Simulation summary

SnGeSi2O8 (space group P2/m) | PET-OMAD-S+D3(BJ) (machine-learned potential) | bulk modulus: 256 GPa
InAu2Ca (space group Fm-3m) | r2SCAN | bulk modulus: 72 GPa
Cs3FrI4 (space group Cmmm) | PBEsol | bulk modulus: 10 GPa
Ba2N2F (space group C2/c) | PET-MAD-S 1.6 (machine-learned potential) | bulk modulus: 28 GPa